At the DFT-PBEsol level, Al at the Σ13 (510)[001] symmetric tilt grain boundary in fcc Cu (1.02 solute atoms per nm²) (remark: the same calculation in r2SCAN missed its lab check) shows a segregation energy at the most stable site, relative to the most stable site in bulk Cu (negative = bound) of -0.25 eV. According to RPBE, diffusion of Cl along the coincidence interface between Cu(111) and N-terminated TiN(111) (4:3 coincidence cell, rotation angle 30°, TiN strained by -2.4% and -2.4%) (remark: the same calculation in r2SCAN missed its lab check; an idealized interface) has a segregation energy relative to the most stable site in bulk Cu (negative = favourable) of -0.82 eV.